{"formula": "bare W(110)", "case": "MoF6 adsorbed on a full inhibitor layer of bis(dimethylamino)dimethylsilane (bound by SiMe2(NMe2)2 → SiC4H12N* + C2H6N*; 1.3 per nm²), 1.48 nm² cell", "xc": "r²SCAN+rVV10", "shortest F–W distance between the molecule and the surface (F in the molecule, W in the surface) [angstrom]": 2.08, "vertical distance of the precursor's Mo above the undisturbed layer's highest heavy atom [angstrom]": -0.1, "net Bader charge of the adsorbed molecule [e]": -1.81}